DFT results

Task: estimate the r2SCAN result for a Janus monolayer of SnS-type SnSiTe2 with the SiTe half above and the SnTe half below (polar initial guess, then relaxed) (remark: not checked against measurements; another form is lower than the polar one).
Answer: lattice constant along the armchair axis 4.874 Å, lattice constant along the zigzag axis 4.195 Å, thickness between its outer atomic planes 2.84 Å, polar displacement of the metals along the armchair axis 0.507 Å and electrostatic potential step (vacuum above minus below) -0.564 V